r2SCAN gives Nb1 Ni2 Ru2 W1 (Imm2) a density of states within about 0.2 eV of the Fermi level of 1.206 states/eV per atom. mBEEF gives YbCo<sub>2</sub>Ga<sub>2</sub> (No. 139) (-1% (001) biaxial strain) a density of states within about 0.2 eV of the Fermi level of 0.490 states/eV per atom, an energy relative to the unstrained cell of 2.711 meV/atom and a mean in-plane stress, positive in tension of -1.894 GPa. r2SCAN predicts that C40 titanium disilicide (No. 180) has a density of states within about 0.2 eV of the Fermi level of 0.368 states/eV per atom. WC gives Ti<sub>6</sub>TlInN<sub>2</sub> (No. 123) (remark: doubtful: the average over energy may be far from the value at the Fermi level itself, and can even change the other way) a density of states within about 0.2 eV of the Fermi level of 1.034 states/eV per atom. MVS predicts that Pd3C (R-3c) (on the lattice of Ni3C) has a density of states within about 0.2 eV of the Fermi level of 0.345 states/eV per atom. r2SCAN gives Ca<sub>2</sub>Pd<sub>3</sub>AgGa<sub>4</sub> (No. 115) (+1% (001) biaxial strain, out-of-plane dimension fixed) a density of states within about 0.2 eV of the Fermi level of 0.513 states/eV per atom and a mean in-plane stress, positive in tension of 1.618 GPa. r2SCAN predicts that FeCo<sub>3</sub>Al<sub>2</sub> (No. 123) ([001] axis strained uniaxially by -0.5%) (remark: doubtful) has a density of states within about 0.2 eV of the Fermi level of 1.077 states/eV per atom, a spin polarisation near the Fermi level of -27.10 % and a largest spin moment on one atom of 1.214 μB. r2SCAN predicts that Ti4AlSiC2 (P-6m2) has a density of states within about 0.2 eV of the Fermi level of 0.372 states/eV per atom.